Computed values

Q: What does GGA-PBE give for the (100) surface of YSc2In2N5 (space group C2/m) (14.2 Å film)?
A: The mean distance to the nearest neighbour is 2.227 Å, the distance between the film's outermost nuclei is 12.88 Å and the shortest distance between two atoms is 2.036 Å.

Task: estimate the BLYP result for silicon on the phosphorus site (Si_P) (site 6 of 6) in In2Ga3AlP6 (space group Cm) (with 8.33% silicon).
Answer: theoretical widest gap near the Fermi level 1.128 eV and theoretical gap between filled and empty levels 0.000 eV

Task: estimate the HSE06@PBE result for vacancy-ordered double perovskite cesium hexachloroplumbate(IV).
Answer: theoretical smallest direct gap 2.517 eV

Task: estimate the GGA-PBE result for WGeSi (space group I4mm).
Answer: density of states within about 0.2 eV of the Fermi level 0.157 states/eV per atom and mean Fermi velocity 4.972 10⁵ m/s